DFT-PBEsol predicts that neutral v_Ta (site 1 of 2) in MoWTa2C4 (space group Amm2, #38) (24-atom host supercell, chemical potentials taken from the elemental phases) has a formation enthalpy of 5.2 eV.
DFT-PBEsol predicts that the (100) surface of CdZnO2 (space group Pmn21) (10.2 Å film) has an avg. NN distance rNN of 1.983 Å, a distance between the top and bottom atomic planes of the slab of 8.851 Å and a shortest interatomic distance d_min of 1.877 Å.
DFT-PBEsol predicts that the (110) surface plane of zincblende BiTl (14.5 Å thick film) (remark: doubtful: the cells may differ in a second way, such as a distortion that only some of them made, so their differences needn't come from the stated change) has a surface energy of 0.2 J m⁻².
SevenNet-0 (machine-learned potential) gives the (10-10) surface plane of WHfN2 (space group P-3m1, #164) (7.6 Å thick film) a surface energy of 0.4 J m⁻².
DFT-PBE predicts that the (0001) surface plane of Mo3W (space group R-3m, #166) (4.6 Å thick film) has a work function Φ of 3.9 eV.
PET-MAD-S 1.6 (machine-learned potential) gives the (11-20) surface plane of WC-type TaN (5.9 Å thick film) a surface energy of 3.3 J m⁻².
r2SCAN+rVV10 gives the (001) surface plane of tetragonal BaO2 (3.4 Å thick film) a calculated band-gap energy of 3.1 eV.
HSE06@PBE gives Al3SbAs2 (space group P3m1, #156) a calculated band-gap energy of 1.2 eV.
DFT-PBEsol predicts that Pb_Bi in TaBiN2S (space group P-6m2, #187) (25% Pb substitution) has a N(E) within ~0.4 eV of EF of 0.246 states/eV per atom.
HSEsol gives a two-dimensional structure of In2Sb6Se6Te5S a calculated band-gap energy of 0.9 eV.
DFT-PBE gives Nb3VTa2C6 (space group C2/m, #12) a volume per atom of 11 A^3/atom.
DFT-PBE predicts that TiZrNi2O6 (space group R3, #146) has a largest local magnetic moment (spin contribution) of 1.551 μB.
vdW-DF2 predicts that Ga_Si (site 2 of 2) in SnSi2Ge3 (space group P3m1, #156) (1/8 substitution) (remark: doubtful: it includes the strain energy of another functional's geometry) has an energy of substitution of -0.3 eV.
In experiments on Li (Im-3m), the band gap is 0 eV (bcc, a metal, no gap). PBE+D3(BJ) gives body-centered cubic Li a calculated band-gap energy of 0.0 eV.
SevenNet-l3i5 (machine-learned potential) gives Al3CuIr (space group P3m1, #156) a wavenumber of the lowest-lying optical phonon at the Brillouin zone centre (negative if imaginary) of 125.1 cm⁻¹.
WC predicts that the (101) surface of SrFe2As2 (space group I4/mmm) (7.5 Å film) (remark: doubtful: it includes the strain energy of another functional's geometry) has a surface energy of 1.3 J m⁻².